hydroxylated hexagonal La2O3(0001) (10.0 OH/nm²), N atom (in C7H11NZr; bonded to 2 C and Zr; accepting an H bond from O) of the adsorbed product of the step O-H* + O-Zr(C5H5)(NMe2)2* → (O)2Zr(C5H5)(NMe2)* + HNMe2 (earlier: ZrCp(NMe2)3 binds at O-H and loses NMe2 as HNMe2), coverage 0.83 per nm² by r2SCAN ΔSCF on r2SCAN+rVV10 geometries (remark: its lab check passed, but had no case like this; one of several forms of this termination; the surface is metastable, as it has a lower form; the product may have lower forms; a little less sure, as it converged slowly) -> E_B(N 1s) (adsorbate-free surface E_vac = 0, calibrated to one experimental line) 400.96 eV
clean (10-10) surface of GaN, surface N atom (bonded to 3 Ga, and to Si of the adsorbate; 0.1 Å above the adsorbate-free surface's top heavy atom) beside reacted SiHMe3 (split into C2H7Si (on N) and CH3 (on Ga)), coverage 1.01 per nm² by HSE06 ΔSCF on r2SCAN+rVV10 geometries (remark: its lab check passed, but had no case like this; other products may be lower) -> E_B(N 1s) (adsorbate-free surface E_vac = 0, calibrated to one experimental line) 402.37 eV, N 1s binding energy shift relative to the substrate peak 0.58 eV
(0001)-oriented β-Si3N4 with surface concentrations of 6.0 × 10¹⁴ NH2/cm² and 6.0 × 10¹⁴ NH/cm², N atom (in a molecule with no bond to the surface; bonded to C and Ta) of intact adsorbed Ta(NtBu)(NEt2)3, coverage 0.67 per nm² by PBEsol ΔSCF on r2SCAN+rVV10 geometries (remark: its lab check passed, but had no case like this) -> E_B(N 1s) (adsorbate-free surface E_vac = 0, calibrated to one experimental line) 401.06 eV, N 1s binding energy shift relative to the substrate peak 0.51 eV
bare TiSi2 (001) substrate (C54 phase), N atom (in C9H17N2Zr; bonded to 2 C and Zr, and to Ti of the surface) of reacted ZrCp(NMe2)3 (split into C9H17N2Zr (on Si and Ti) and C2H6N (on Ti)), coverage 0.64 per nm² by r2SCAN ΔSCF on r2SCAN+rVV10 geometries (remark: its lab check passed, but had no case like this; the thin slab distorts; the surface is metastable, as it has a lower form; other products may be lower) -> N 1s core-level binding energy relative to E_F (calibrated against one experimental peak) 398.38 eV
(101) surface of α-cristobalite SiO2 with NH2 at a coverage of 4.9 nm⁻², surface N atom (bonded to H, and to C of the adsorbate; 2.0 Å above the adsorbate-free surface's top heavy atom) beside reacted CO (turned into CH2NO (with NH2 from the slab, on Si)), coverage 0.61 per nm² by PBEsol ΔSCF on r2SCAN+rVV10 geometries (remark: its lab check passed, but had no case like this; one of several forms of this termination; the surface is metastable, as it has a lower form; other products may be lower; less sure, as electrons probably drifted into a level that the hole pulls down) -> E_B(N 1s) (adsorbate-free surface E_vac = 0, calibrated to one experimental line) 402.99 eV
hydroxylated monoclinic ZrO2(-111), with 4.5 bridging OH per nm², N atom (in C12H29N3Ta; bonded to 2 C and Ta; N-C 1.46 to 1.47 Å, N-Ta 2.02 Å) of the adsorbed product of the step O-H* + Ta(NtBu)(NEt2)3 → O-Ta(NtBu)(NEt2)2* + HNEt2, coverage 0.75 per nm² by HSE06 ΔSCF on r2SCAN+rVV10 geometries (remark: its lab check passed, but had no case like this; the product may have lower forms) -> E_B(N 1s) (adsorbate-free surface E_vac = 0, calibrated to one experimental line) 402.35 eV
HfO2(001) (monoclinic, hydroxylated, bridging OH at 7.6 nm⁻²), N atom (in C4H12HfN2; bonded to 2 C and Hf) of the adsorbed product of the step O-H* + O-Hf(NMe2)3* → (O)2Hf(NMe2)2* + HNMe2 (earlier: Hf(NMe2)4 binds at O-H and loses NMe2 as HNMe2), coverage 0.95 per nm² by PBEsol ΔSCF on r2SCAN+rVV10 geometries (remark: its lab check passed, but had no case like this; the product may have lower forms) -> E_B(N 1s) (adsorbate-free surface E_vac = 0, calibrated to one experimental line) 403.05 eV
amorphous InGaZnO4 with a surface OH density of 6.9 nm⁻², N atom (in C8H18N2W; bonded to C and W) of the adsorbed product of the step O-H* + O-W(NtBu)2(NMe2)* → (O)2W(NtBu)2* + HNMe2 (earlier: W(NtBu)2(NMe2)2 binds at O-H and loses NMe2 as HNMe2), coverage 0.86 per nm² by HSE06 ΔSCF on r2SCAN+rVV10 geometries (remark: its lab check passed, but had no case like this; one small patch, and a learned potential made the glass; the surface is metastable, as it has a lower form; the product may have lower forms) -> E_B(N 1s) (adsorbate-free surface E_vac = 0, calibrated to one experimental line) 402.14 eV
clean (100) surface of TiN, N atom (in C12H29N3Ta; bonded to 2 C and Ta) of the adsorbed product of the step Ta(NtBu)(NEt2)3 → Ta(NtBu)(NEt2)2* + NEt2*, coverage 0.86 per nm² by RPBE ΔSCF on r2SCAN+rVV10 geometries (remark: its lab check passed, but had no case like this; the product may have lower forms; the hole is probably overscreened in this small cell) -> N 1s core-level binding energy relative to E_F (calibrated against one experimental peak) 399.13 eV, N 1s binding energy shift relative to the substrate peak 1.91 eV
pristine Mo(110), N atom (bonded to 2 C and Zr) of intact adsorbed Zr(NEtMe)4, coverage 0.65 per nm² by PBEsol ΔSCF on r2SCAN+rVV10 geometries (remark: its lab check passed, but had no case like this; the hole is probably overscreened in this small cell; a charge-transfer final state, so the main line may lie higher) -> N 1s core-level binding energy relative to E_F (calibrated against one experimental peak) 398.18 eV
hydroxylated α-Al2O3(0001) termination with 15.3 μ-OH/nm², N atom (in a molecule with no bond to the surface; bonded to N and C) of intact adsorbed benzotriazole, coverage 0.73 per nm² by HSE06 ΔSCF on r2SCAN+rVV10 geometries (remark: its lab check passed, but had no case like this) -> E_B(N 1s) (adsorbate-free surface E_vac = 0, calibrated to one experimental line) 404.12 eV
clean (110) surface of GaAs, N atom (bonded to H and 2 C, and to Ga of the surface) of intact adsorbed HNMe2, coverage 0.74 per nm² by HSE06 ΔSCF on r2SCAN+rVV10 geometries (remark: its lab check passed, but had no case like this) -> E_B(N 1s) (adsorbate-free surface E_vac = 0, calibrated to one experimental line) 405.33 eV
clean (10-10) surface of AlN, surface N atom (bonded to 3 Al, and to Zr of the adsorbate; 0.2 Å above the adsorbate-free surface's top heavy atom) beside reacted ZrCp(NMe2)3 (split into C9H17N2Zr (on Al and N) and C2H6N (on Al)), coverage 0.59 per nm² by r2SCAN ΔSCF on r2SCAN+rVV10 geometries (remark: its lab check passed, but had no case like this; other products may be lower) -> E_B(N 1s) (adsorbate-free surface E_vac = 0, calibrated to one experimental line) 401.03 eV, N 1s binding energy shift relative to the substrate peak -0.08 eV, initial-state component of the N 1s binding energy shift with respect to the substrate line 0.23 eV, final-state term of ΔE_B(N 1s) relative to the substrate peak -0.31 eV
pristine Ir(111), N atom (in C4H12N2Si; bonded to 2 C and Si) of reacted SiH2(NMe2)2 (split into C4H12N2Si (on Ir) and 2 × H (on Ir)), coverage 0.98 per nm² by PBEsol ΔSCF on r2SCAN+rVV10 geometries (remark: its lab check passed, but had no case like this; other products may be lower) -> N 1s core-level binding energy relative to E_F (calibrated against one experimental peak) 398.31 eV
Si0.5Ge0.5(100)-p(2×2) (clean, asymmetric-dimer model), N atom (bonded to 2 C and Hf; one of 2 alike) of intact adsorbed HfCp(NMe2)3, coverage 0.82 per nm² by r2SCAN ΔSCF on r2SCAN+rVV10 geometries (remark: its lab check passed, but had no case like this; one random arrangement of the alloy; partly dissociated, with a bond stretched by over 18%; at best metastable, as a reacted form is lower) -> E_B(N 1s) (adsorbate-free surface E_vac = 0, calibrated to one experimental line) 402.58 eV
TiO2(101) (anatase, clean surface), N atom (in C8H24N4Ta; bonded to 2 C and Ta, and to Ti of the surface; one of 3 alike) of the adsorbed product of the step Ta(NMe2)5 → Ta(NMe2)4* + NMe2*, coverage 0.86 per nm² by HSE06 ΔSCF on r2SCAN+rVV10 geometries (remark: its lab check passed, but had no case like this; the product may have lower forms) -> E_B(N 1s) (adsorbate-free surface E_vac = 0, calibrated to one experimental line) 403.78 eV
Si(100)(2×1) with 0.5 ML OH and 0.5 ML H paired on each dimer, with OH confined to one side of the row, N atom (in a molecule with no bond to the surface; bonded to 3 C; one of 2 alike) of intact adsorbed 1,3-dimethylimidazol-2-ylidene, coverage 0.85 per nm² by HSE06 ΔSCF on r2SCAN+rVV10 geometries (remark: the surface is metastable, as it has a lower form; at best metastable, as a reacted form is lower; less sure, as electrons probably drifted into a level that the hole pulls down) -> E_B(N 1s) (adsorbate-free surface E_vac = 0, calibrated to one experimental line) 406.10 eV
pristine Cu(111), N atom (bonded to 2 C and Sb) of intact adsorbed Sb(NMe2)3, coverage 1.14 per nm² by r2SCAN ΔSCF on r2SCAN+rVV10 geometries (remark: its lab check passed, but had no case like this) -> N 1s core-level binding energy relative to E_F (calibrated against one experimental peak) 397.54 eV